Calculated properties

Formula; Theory; Remark; Minimum adatom–Cu distance at the TS of the lowest-barrier hop [Å]; Height h at the TS of the most favorable hop, above the top atom of the clean surface [Å]; Atoms-in-molecules (AIM) charge at the saddle point of the minimum-barrier hop [e]; abs(μ_spin) on the adatom (Hirshfeld, easiest-hop saddle) [μ_B]
single Ru adatom on Cr-substituted Cu(100) (Cr in 1/4 of the top layer); DFT (PBEsol); "a lower site may have been missed; functionals disagree on its spin; the added element's arrangement is assumed"; 2.30; 1.45; -0.31; 1.44